Formula, Symmetry, Case, Theory, Remark, Result
IrAl, Pm-3m, "Os migration by the vacancy mechanism, on Ir's site, paired with a vacancy of Ir", r²SCAN, not checked against measurements; the ideal crystal is unstable in this method; an upper bound; activation energies built on it missed their lab check, "migration barrier in all three dimensions 6.14 eV; highest transition-state energy among the impurity hops, referenced to the ground-state impurity–vacancy complex 5.44 eV"
vacant Si site on the Si-terminated (101) facet of LaSi2 (structure type ThSi2), -, bulk-truncated surface, r²SCAN, "this method missed its lab check on pure metals' adatoms; its lowest form is 2 × Si vacancy plus Si adatom; a lower form of the defect may exist; may not be converged with the cell's size; uses lower magnetic states in which it wasn't relaxed; another, rearranged cut of this plane is lower; this ideal face wouldn't be stable in equilibrium", migration energy along [010] 1.27 eV; migration barrier along [010] relative to the lowest metastable state on the path 1.11 eV; TS energy along [010] relative to the unreconstructed defect 1.24 eV